DFT results

Q: What does rev-vdW-DF2 give for the reaction SiCl2N(C(CH3)(NCH3))(CH3)* → Me-amd* + SiCl2* on Co/Si-terminated CoSi(100) (Me-amd: N,N'-dimethylacetamidinate) (remark: not checked against measurements)?
A: The reaction energy relative to isolated adsorbed species, without coadsorbate interactions is 0.17 eV.

Task: estimate the DFT-r2SCAN result for Si on As's site in cubic BAs in F-43m.
Answer: Bader charge on Si for defect charge state q = -1 2.21 e

Task: estimate the HSE06 on r2SCAN geometries result for an O atom (bonded to 2 Ga and 1 Zn at 1.83 to 1.94 Å) in amorphous InGaZnO_x (In/Ga/Zn molar ratio 1/3/6) (defect-free, melt-quenched sample 3) (remark: such values missed their lab check; a learned potential made the glass).
Answer: ¹⁷O quadrupolar coupling constant C_Q 5.79 MHz

Task: estimate the TASK on r2SCAN geometries result for β-Ga2O3:Ta (C2/m, [Ta] = 9.5×10²⁰ cm⁻³, on 2.5% of Ga sites) (neutral impurity under periodic boundary conditions, site surrounded by 6 O, cell held at the undoped r2SCAN lattice, without spin-orbit coupling) (remark: not checked against measurements).
Answer: change in energy on doping of the lowest component of the split majority-spin conduction band edge -0.468 eV, spectral weight of the lowest level arising from conduction-band-edge splitting in the majority-spin channel 7 %, shift ΔE of the second-lowest CBM-derived majority-spin level upon doping 0.013 eV and spectral weight of the second-lowest level into which the conduction band edge splits (majority spin) 92 %